First-principles data

GGA-PBEsol gives diffusion of the pair of substitutional S and a vacancy on Si sites along the (211) twin boundary in C11b MoSi2 (remark: not checked against measurements) a segregation energy referenced to the identical defect in bulk MoSi2 (negative values favor segregation) of -1.16 eV. BEEF-vdW on rescaled rev-vdW-DF2 geometries gives Pd in place of one Al atom 4.0 Å below the Al-terminated Al3Ti(110) surface (remark: the same calculation in rev-vdW-DF2 missed its lab check on pure metals) a Pd_Al defect formation energy with chemical potentials from solid Pd and solid Al of 0.58 eV. DD-PBE0 on HSE06 geometries gives the Si-Ta pair (Si_Zr–Ta_Zr) in monoclinic zirconium(IV) oxide (P2_1/c, monoclinic) (charge 0, spin 1/2, about C1 symmetry, nucleus: Ta with 7 O at 1.95 to 2.27 Å, part of the defect, 3.74 Å from the atom with the most spin) (remark: transition-metal guests' couplings missed their lab check; this charge is never the stable one; the PAW potential made test molecules' isotropic parts too large; the isotropic part lacks core polarization) a ¹⁸¹Ta isotropic hyperfine constant a of -10.5 MHz. r²SCAN gives the Ca-H pair (Ca_Hf–H_i) in monoclinic hafnium(IV) oxide (total magnetic moment 1 μB for q = +2 and 0 μB for q = +1) (remark: the same atoms are lower as another defect; one charge would lose its carrier to a band; the host also self-traps holes; from an extrapolated curve; such barriers missed their lab check, and real ones can be far lower) a height of the crossing point above the initial-state minimum in the configuration coordinate diagram, hole capture at q = +1 of 0.28 eV and a Marcus barrier height for hole trapping at the defect with charge +1 of 0.29 eV. r²SCAN on HSE06 geometries gives the C-O pair (C_Si–O_C) in 4H-carborundum (4H polytype, charge +1, spin 1/2, on the hexagonal site of C and the quasi-cubic site of Si, about Cs symmetry, nucleus: C with 3 C at 1.56 to 1.57 Å, part of the defect and with the most spin) (remark: in a test radical the isotropic part was over 25% off the all-electron value) an isotropic HFCC for ¹³C of 161 MHz and an anisotropic ¹³C HFC A_aniso (A∥ = A_iso + 2A_aniso) of 65.0 MHz. GGA-PBEsol gives the band of the symmetric Al-O stretch of OH bonded to Al (mixed with the Al-O stretch of O bonded to Al and Si; bend of OH bonded to Al; one mode per cell) at the reacting site before the step Al-O-H* + Hf(NMe2)4 → Al-O-Hf(NMe2)3* + HNMe2 (earlier: AlMe3 monomer binds at O-H and loses Me as CH4, then H2O replaces the grafted group's Me with OH, releasing CH4 (twice)) on OH-terminated α-cristobalite SiO2(101) with 4.9 single Si-OH groups per nm² (cell area 1.6 nm²) an average interatomic distance in the bonds that stretch of 1.737 angstrom. rev-vdW-DF2 gives the decomposition of surface-bound OCHCC(O)O to surface-bound CHCC(O)O and oxygen adatom on Ir(100) (remark: not checked against measurements) a Δ_rE for separately adsorbed species of 0.26 eV. r²SCAN predicts that Zn/Ge co-doped rocksalt AlN with 4.17% Zn and 4.17% Ge on the cation sites (zero stress, one Al44Zn2Ge2N48 special quasirandom structure (SQS)) (remark: not checked against measurements) has a cell parameter a of 4.057 angstrom.